Simulation summary

Crystal	Symmetry	Case	Method	Remark	Result
AlN (wurtzite), Mg content 12.5% and Mo content 4.17% of cation sites	-	stress-free, one quasi-random Al40Mg6Mo2N48 cell	DFT-HSE06	this method missed its lab check	computed band gap (counting any defect levels) 2.08 eV
SiH3(NMe2) adsorbed on aminated monoclinic HfO2(001), with 3.8 bridging NH2 and 3.8 bridging OH per nm²	-	coverage 0.95 per nm², intact	r2SCAN+rVV10	the surface is metastable, as it has a lower form	deformation energy of the surface 0.05 eV; deformation energy of the adsorbate 0.02 eV; interaction energy of the deformed adsorbate and surface -0.66 eV; nonlocal dispersion term of the adsorption energy -0.34 eV
AlH3 on Al/Co-terminated CoAl(110)	-	-	detailed balance with unit sticking on rev-vdW-DF2	this method missed its lab check on binding energies	log10 of the desorption rate constant in s⁻¹ (200 °C) -22.2; log10 of the desorption rate constant in s⁻¹ (300 °C) -15.6; log10 of the desorption rate constant in s⁻¹ (400 °C) -11.0
dangling bond of N3≡Si• type near the Si3N4 interface with both polar faces of GaN	-	1.0 Å into the amorphous Si3N4 from interface 2, the N face, (000-1), of GaN against Si3N4, total charge 0, reaction: Si• + HF → Si-F + H	r2SCAN + transition-state theory with a kT/h prefactor	one path at one site in one model; the released atom ends up bonded, not free; not checked against measurements	log10 of the zero-point-corrected forward rate per second (at 125 °C) 9.6; log10 of the zero-point-corrected forward rate per second (at 400 °C) 11.2
acac ligand loss from Zn(acac)* to give Zn* + acac* on Ir(111)	-	acac: acetylacetonate	RPBE//rev-vdW-DF2	-	activation barrier from the adsorbed reactant 0.65 eV
a-InGaZnO (In:Ga:Zn = 10:1:1)	-	O atom (bonded to 3 In; 2.68 Å from the defect) at an O vacancy holding two H (charge +2; as one H on metal and a hydroxyl; the missing O was bonded to 3 In and 1 Zn; nearest metals In at 1.9 Å, In at 2.3 Å, Zn at 2.6 Å, In at 2.8 Å and In at 3.4 Å)	LAK on r2SCAN geometries	such values missed their lab check; a learned potential made the glass	quadrupole coupling C_Q of ¹⁷O 0.67 MHz
AsH3/C54-TiSi2(001), clean surface	-	coverage 0.64 per nm², intact	rev-vdW-DF2	the thin slab distorts; the surface is metastable, as it has a lower form; at best metastable, as a reacted form is lower in r2SCAN+rVV10	shortest bond from adsorbate As to surface Ti 2.68 Å
gas-phase dissociative electron attachment e⁻ + ZrCpF3 → ZrF3 + Cp⁻	-	-	r2SCAN-D4//ωB97X-D3(BJ)	not checked against measurements	thermochemical threshold energy at 0 K 2.32 eV
reorganized amorphous SiO2 surface with F after removal of 2.1 O/nm² and addition of 2 F in place of each	-	1.45 nm² cell	r2SCAN+rVV10	one patch of a glass that a learned potential made	shift of the vacuum level from the unmodified surface (against the potential deep in the slab) 0.05 eV
amorphous Si3N4 with surface densities of 4.3 NH2 and 4.3 NH per nm²	-	reaction RuO4 → RuO4* (in which the surface's Si-N bond parts) at a full inhibitor layer of CF3COOH (bound by CF3COOH + NH2* → C2O2F3* + NH3; 3.4 per nm²), less one molecule per cell,, 1.16 nm² cell, gas at 10 Pa	transition-state theory on rev-vdW-DF2//r2SCAN+rVV10	not checked against measurements; a lower path may exist; a structure isn't fully relaxed; from a constrained structure, not a true saddle; its edge-sharing tetrahedra may be unusually reactive; one patch of a glass that a learned potential made; the slab has a lower form; with estimated vibrations	Arrhenius activation energy of the reaction from the adsorbed state (250 °C) 4.67 eV; log10 of the rate constant of the reaction from the adsorbed state in s⁻¹ (250 °C) -32.7; log10 of the reaction probability per collision (250 °C) -44.8
aqueous reaction Si(NH2)2F-NHSiH3 + OH⁻ (Si–N scission, SiN_x cluster model)	-	2 further explicit waters, etchant at 1 mol/L, associative path	DLPNO-CCSD(T)/CBS//B3LYP-D4 plus ωB97M-V/SMD solvation	this method missed its lab check; ωB97M-V's Si-N barriers are far below those from measured etch rates	Gibbs energy barrier at 25 °C (largest rise from the reactants or any minimum reached first) 53.4 kJ/mol; log10 of the Eyring rate per bond in s⁻¹ (25 °C, 1 mol/L of etchant) 3.4
one K atom on free-standing monolayer 1T-PtSe2 with two Se vacancies, one in each face and as close as they can be	-	at the transition state for passing through	r2SCAN+rVV10	-	deformation energy of the sheet 2.75 eV
GaN (wurtzite), Li content 8.33% and Nb content 8.33% of cation sites	-	stress-free, one quasi-random Ga40Li4Nb4N48 cell	r2SCAN+rVV10	-	effective coordination number of Ga 3.8; mean bond length of Ga 1.939 Å; effective coordination number of Li 3.7; mean bond length of Li 2.034 Å; effective coordination number of Nb 4.0; mean bond length of Nb 1.959 Å
the gas-phase reaction SiH(CH3)3 → SiH(CH3)2 + CH3	-	-	ωB97M(2)//PBE0-D3(BJ)	not checked against measurements	reaction enthalpy at 298 K 388.8 kJ/mol
amorphous In-Ga-Zn oxide (In:Ga:Zn = 1:3:2)	-	O atom (bonded to 2 Ga and 1 Zn; 3.05 Å from the defect) at interstitial H (charge -1; as H on metal; nearest metals Zn at 1.7 Å, Zn at 1.7 Å, Ga at 2.8 Å, Ga at 3.0 Å and Ga at 3.4 Å)	DFT-r2SCAN	not checked against measurements; a learned potential made the glass; usually not the lowest form at this charge; without the cell's charged background, about 0.2 eV higher per unit of positive charge; with the core hole its sign may differ	initial-state O 1s binding-energy shift (relative to its element's mean in the defect-free film) 0.19 eV; initial-state O 1s binding-energy shift (relative to the same atom without the defect) 0.02 eV
an isolated pair of neutral H and Co atoms	-	lowest electronic state found, spin-unrestricted	scalar-relativistic r2SCAN	-	net number of unpaired spins (0.05 Å apart) 2; net number of unpaired spins (0.07 Å apart) 2; net number of unpaired spins (0.1 Å apart) 2; net number of unpaired spins (0.125 Å apart) 2; net number of unpaired spins (0.15 Å apart) 2; net number of unpaired spins (0.2 Å apart) 2
AlN (wurtzite), Zn content 6.25% and W content 2.08% of cation sites	-	stress-free, one quasi-random Al44Zn3WN48 cell	DFT (LDA)	-	static permittivity perpendicular to c (at fixed strain) 8.59; static permittivity along c (at fixed strain) 10.61
4-formula-unit SrTiO3 perovskite supercell with 1 Hf substituted for Ti	-	(001) film at -1% biaxial strain, space group P1, pseudocubic axes a ≤ b	DFT-PBEsol	not checked against measurements; functionals give different space groups; for one orientation of the dopants; omits the quantum motion that keeps real SrTiO3 non-polar; includes local shifts around the defects	mean polar displacement of Ti along a 0.017 Å; mean polar displacement of Ti along b 0.017 Å; mean polar displacement of Ti along c 0.090 Å
breaking of the Si-O bond in a cluster model of SiO2, Si(OSiH3)2(OCH3)-OSiH3, by HF with H3O⁺ participation in the aqueous phase	-	3 further explicit waters, etchant at 1 mol/L, its parts already together, an alternative to the lowest path found, associative path	ωB97M-V/C-PCM//B3LYP-D4	this method missed its lab check	Gibbs energy barrier at 25 °C (largest rise from the reactants or any minimum reached first) 61.5 kJ/mol
InP (110) surface, bare before adsorption, with 5.4 × 10¹⁴ F atoms/cm² adsorbed	-	reaction HF(g) → F(surface) + 1/2 H2(g), 1.47 nm² cell	HSE06//r2SCAN+rVV10	r2SCAN+rVV10 missed its lab check on metals; a rebuilt layer, which a real surface needn't reach	mean reaction energy (from zero up to this coverage) -0.46 eV
Al3Sc (scandium trialuminide)	Pm-3m, cubic	vacancy-mediated Nb diffusion, on Al's site, paired with a vacancy of Al	DFT-r2SCAN	not checked against measurements; sensitive to the numerical settings; activation energies built on it missed their lab check	migration barrier (in all three dimensions) 1.34 eV; top of the highest hop in which the guest moves (above the lowest guest-vacancy pair) 1.34 eV
V_O near the a-Al2O3/a-InGaZn4O7 interface	-	0.2 Å into the amorphous InGaZn4O7 from interface 2, at a site bonded to 1 Al + 1 In + 1 Zn	HISS	one site in one model; shallow levels aren't counted; a lower structure may be missing	stable charge with the Fermi level at the VBM of amorphous InGaZn4O7 2 e; stable charge with the Fermi level at the CBM of amorphous InGaZn4O7 0.00 e
an isolated pair of neutral S and Tc atoms	-	lowest electronic state found, classical scattering by the repulsive part of the potential, by centre-of-mass energy	scalar-relativistic PBE0	not checked against measurements	momentum-transfer cross section (at 100 eV) 3.72 Å²; momentum-transfer cross section (at 300 eV) 2.33 Å²; momentum-transfer cross section (at 1000 eV) 1.19 Å²; momentum-transfer cross section (at 3000 eV) 0.574 Å²
Al(N(CH3)2)3Cl adsorbed on Al-terminated Al3Ta(110)	-	-	r2SCAN+rVV10//rev-vdW-DF2	the same calculation in rev-vdW-DF2 missed its lab check	formation energy (against Al(s), CH4(g), NH3(g), HCl(g) and H2(g)) 1.20 eV